DFT results

amorphous SiO2 with 4.1 OH per nm² plus the O-MoOF3* groups left by O-H* + MoOF4 → O-MoOF3* + HF, reaction MoOF3* + H2 → MoHOF2* + HF, 10 Pa gas pressure, 1.45 nm² cell by transition-state theory on optB88-vdW//r2SCAN+rVV10 (remark: not checked against measurements; one patch of a glass that a learned potential made; the slab has a lower form) -> k_B T² d ln k/dT for the reaction from the adsorbed state at 250 °C 1.82 eV, log10 of the rate constant from the adsorbed state in s⁻¹ at 250 °C -7.9, log10 of the reverse rate constant in s⁻¹ at 250 °C 10.0, log10 of the probability of reaction per gas-surface collision at 250 °C -19.5